dissociation of adsorbed SiF4 into adsorbed SiF3 and adsorbed F on the Si-terminated (011) surface of IrSi (b < a < c setting) precovered with 5.1 Cl per nm², 1.57 nm² cell by rev-vdW-DF2 (remark: the layer rearranges into a higher form than its reference, and a lower one may exist) => F-Si bond length in the transition state (breaking bond) 1.75 Å, modulus of the imaginary harmonic frequency of the transition structure on a rigid slab 132 cm^-1, Bader charge on the adsorbate in the transition state (net) -0.30 e, ΔZPE‡ (forward) -0.02 eV